Simulation summary

crystal	symmetry	case	method	remark	result
Cl3 Rb1	R$\bar{3}$m, #166	-	HSE06	-	ΔE$_{f}$ -1.0 eV per atom
ordered Sc$_{0.5}$In$_{0.25}$Al$_{0.25}$N	Pm, #6	-	SevenNet-l3i5 (machine-learned potential)	-	volume per atom 14 Å^3/atom
C3 Si4 Sn3	R3m, #160	-	r2SCAN	doubtful: the k-mesh, or the interpolation on it, may be too coarse; without LO-TO splitting	top zone-centre optical mode 814 cm-1
LaLuY2O6	Pm	+1% uniaxial strain along [100]	WC	-	calculated direct band gap 3.937 eV
ordered Hf$_{0.5}$Zr$_{0.5}$SeTe	C2/m, #12	-	rVV10	-	volume per atom 29 Å^3/atom
ordered KLiCdSe$_{1.5}$S$_{0.5}$	C2, #5	-	r2SCAN	-	K-site bond length averaged over the 20 nearest neighbours 3.925 angstrom
ordered In$_{0.75}$Al$_{0.25}$P	Pmm2, #25	-	r2SCAN+SOC	-	volume per atom 24 Å^3/atom
In4AlPAs4	Imm2	at 4.5 GPa	HSE06	-	calculated VBM–CBM gap 1.3 eV
H5 K2 Sc1	P4/mmm, #123	-	PBEsol	-	Debye temperature Θ$_{D}$ from the average sound velocity 314.6 K
Cd1 Ga1 Zn2	P4/mmm, #123	cell parameters taken from AuZn$_{2}$Ga	WC	doubtful	average electron speed at the Fermi level 12.66 10⁵ m/s
InSnO2	R-3m	-	SevenNet-0 (machine-learned potential)	-	K$_{0}$ 102 GPa
Mo1 Pt1	P2$_{1}$/m, #11	-	MS-PBEl	doubtful	average electron speed at the Fermi level 4.237 10⁵ m/s
Cs1 I6 La1 Na2	R3, #146	-	PET-OMAD-S (machine-learned potential)	-	volume per atom 44 Å^3/atom
Ag1 Cu1 F8 Sr2	Fmmm, #69	-	SevenNet-l3i5 (machine-learned potential)	-	K$_{0}$ 57 GPa
ordered Sr$_{0.75}$Ca$_{0.25}$Sb$_{2}$	Cm, #8	-	r2SCAN	-	Voigt–Reuss–Hill shear modulus 20.15 GPa; aggregate Young's modulus Y (VRH) 50.61 GPa; maximum phonon frequency at Γ (simulation cell) 169.1 cm-1; ΔE$_{mix}$ vs. P21/m SrSb$_{2}$ and P21/m CaSb$_{2}$ 5.412 meV/atom; Poisson's ratio (Hill) 0.256; longitudinal wave velocity of the polycrystalline aggregate 3.328 km s⁻¹
silver hydride	P6$_{3}$/mmc, #194	-	vdW-DF3-opt1	without LO-TO splitting	top zone-centre optical mode 994 cm-1